DFT results

With optB88-vdW, we obtain for Re substituting for W in D019 WIr3 in P63/mmc (1 in 6) a density of states within about 0.4 eV of the Fermi level of 0.640 states/eV per atom.

With revPBE, we obtain for Ti substituting for Ta in TaW2N3 in R32 (under +2% of biaxial strain in the (0001) plane, 1 in 4) a density of states within about 0.4 eV of the Fermi level of 0.443 states/eV per atom.

Calculations on neutral Ta$_{\mathrm{Ti}}$ in TaTiC$_2$ in P4/mmm, no. 123 (32-atom cell) with r²SCAN+rVV10 yield a density of states within about 0.4 eV of the Fermi level of 0.285 states/eV per atom.

Calculations on HfZrAuGa3 in R3m with rev-vdW-DF2 yield a density of states within about 0.4 eV of the Fermi level of 0.573 states/eV per atom.

With DFT-r2SCAN, we obtain for GaSn$_{15}$Ge$_{16}$ in I-43m, no. 217 (remark: doubtful) a density of states within about 0.4 eV of the Fermi level of 0.111 states/eV per atom.

Calculations on neutral v$_{\mathrm{Al}}$ (site 1 of 6) in TaNbMo$_2$Al$_{12}$ in Pmmm, no. 47 (32-atom cell) with DFT-PBEsol yield a density of states within about 0.4 eV of the Fermi level of 0.227 states/eV per atom.

With DFT-PBE, we obtain for Hf$_5$Zr$_2$NbN$_8$ in Pm, no. 6 a density of states within about 0.4 eV of the Fermi level of 0.305 states/eV per atom.

With DFT-PBEsol, we obtain for S$_{\mathrm{Sb}}$ in InAlPSb in R3m, no. 160 (1 in 7) (remark: doubtful) a density of states within about 0.4 eV of the Fermi level of 0.159 states/eV per atom.

Calculations on Pt$_{\mathrm{Cu}}$ (next to 2 Al, 4 Co and 8 Cu) in CoCu$_2$Al in P4mm, no. 99 (1 in 16) with DFT-r2SCAN yield a density of states within about 0.4 eV of the Fermi level of 0.550 states/eV per atom, a spin polarisation near the Fermi level of -35.99 %, a net spin moment of the cell of 6.999 μB and a largest spin moment on one atom of 1.059 μB.

Calculations on Ba$_2$LaCu$_3$O$_6$ in P4/mmm, no. 123 with vdW-DF2 (remark: doubtful) yield a density of states within about 0.4 eV of the Fermi level of 0.292 states/eV per atom.

Calculations on Bi$_{\mathrm{Ge}}$ in WGe$_2$ in I4/mmm, no. 139 (1 in 18) with DFT-PBEsol (remark: doubtful: the average over energy may be far from the value at the Fermi level itself, and can even change the other way) yield a density of states within about 0.4 eV of the Fermi level of 0.289 states/eV per atom.

With DFT-PBE, we obtain for Hg$_{\mathrm{Ga}}$ in TiCu$_6$Ga in P4/mmm, no. 123 (1 in 4) a density of states within about 0.4 eV of the Fermi level of 0.629 states/eV per atom.

Calculations on Zn$_{\mathrm{Al}}$ (9-fold site) in Mn$_3$Ir$_2$Al$_3$ in P-6m2, no. 187 (16.7% Zn) with TPSS yield a density of states within about 0.4 eV of the Fermi level of 0.462 states/eV per atom, a net spin moment of the cell of 22.37 μB and a largest spin moment on one atom of 3.614 μB.

Calculations on Nb$_{\mathrm{Ta}}$ in a sheet of TaWS$_4$ (1 in 6) with DFT-r2SCAN yield a density of states within about 0.4 eV of the Fermi level of 0.364 states/eV per atom.

Calculations on Ti substituting for Ta in ScTaC2 in R-3m (1 in 7) with DFT-PBEsol yield a density of states within about 0.4 eV of the Fermi level of 0.181 states/eV per atom.

With DFT-PBE, we obtain for B$_{\mathrm{C}}$ (site 2 of 4) in NbSi$_3$C$_4$ in P3m1, no. 156 (1 in 16) a density of states within about 0.4 eV of the Fermi level of 0.229 states/eV per atom.

With DFT-r2SCAN, we obtain for neutral v$_{\mathrm{In}}$ in AgCuIn$_4$ in I422, no. 97 (24-atom cell) a density of states within about 0.4 eV of the Fermi level of 0.396 states/eV per atom.

With DFT-r2SCAN, we obtain for neutral Co$_{\mathrm{Al}}$ in B2 CoAl in Pm-3m, no. 221 (32-atom cell) a density of states within about 0.4 eV of the Fermi level of 0.437 states/eV per atom, a spin polarisation near the Fermi level of 27.84 %, a net spin moment of the cell of 6.715 μB and a largest spin moment on one atom of 2.179 μB.

With DFT (LDA), we obtain for WTaSe$_3$Te in P3m1, no. 156 (remark: doubtful) a density of states within about 0.4 eV of the Fermi level of 0.465 states/eV per atom.

Calculations on ordered Ta$_{0.5}$Nb$_{0.5}$C in P3m1, no. 156 with DFT-PBE yield a density of states within about 0.4 eV of the Fermi level of 0.762 states/eV per atom.

With r²SCAN+D3(BJ)-ATM, we obtain for ZrTi$_5$N$_6$ in C2/m, no. 12 a density of states within about 0.4 eV of the Fermi level of 0.415 states/eV per atom.

With DFT-PBEsol, we obtain for neutral C$_{\mathrm{i}}$ in HfNb$_3$C$_4$ in R-3m, no. 166 (32-atom cell) a density of states within about 0.4 eV of the Fermi level of 0.310 states/eV per atom.

Calculations on neutral v$_{\mathrm{Nb}}$ (next to 4 C and 2 N) in Hf$_4$Nb$_2$C$_3$N$_3$ in Pm, no. 6 (24-atom cell) with DFT-PBE yield a density of states within about 0.4 eV of the Fermi level of 0.179 states/eV per atom.

Calculations on As$_{\mathrm{Te}}$ (site 1 of 8) in ordered Mo$_{0.25}$W$_{0.75}$Te$_2$ in Pm, no. 6 (6.25% As) with PBE+D3(BJ) yield a density of states within about 0.4 eV of the Fermi level of 0.309 states/eV per atom.

Calculations on Fe substituting for Pt in PtZnSn2 in P-3m1 (1 in 9) with DFT-PBE yield a density of states within about 0.4 eV of the Fermi level of 0.483 states/eV per atom and a spin polarisation near the Fermi level of -11.26 %.

Calculations on Nb2Rh5Cu2Al5 in P4mm with DFT-PBEsol yield a density of states within about 0.4 eV of the Fermi level of 0.445 states/eV per atom.

Calculations on a neutral Pt vacancy (site 1 of 2) in CoPt2Ni in P2/m (32-atom cell) with DFT-PBEsol yield a density of states within about 0.4 eV of the Fermi level of 1.335 states/eV per atom, a spin polarisation near the Fermi level of -48.02 %, a net spin moment of the cell of 26.56 μB and a largest spin moment on one atom of 1.962 μB.

Calculations on cubic Laves phase ScNi$_2$ with DFT-r2SCAN yield a density of states within about 0.4 eV of the Fermi level of 0.756 states/eV per atom.

Calculations on neutral Al$_{\mathrm{Mo}}$ in MoFe$_2$Al in I4/mmm, no. 139 (32-atom cell) with DFT-PBEsol yield a density of states within about 0.4 eV of the Fermi level of 0.685 states/eV per atom, a net spin moment of the cell of 0.004 μB and a largest spin moment on one atom of 0.759 μB.

With r²SCAN+SOC, we obtain for P$_{\mathrm{S}}$ (site 3 of 3) in TaMoS$_3$Se in P3m1, no. 156 (1 in 12) a density of states within about 0.4 eV of the Fermi level of 0.342 states/eV per atom.

With DFT-PBE, we obtain for NbWSSe3 in P3m1 a density of states within about 0.4 eV of the Fermi level of 0.383 states/eV per atom.

With DFT-r2SCAN, we obtain for Al substituting for Si in TaSiC2 in P63mc (1 in 8) a density of states within about 0.4 eV of the Fermi level of 0.286 states/eV per atom.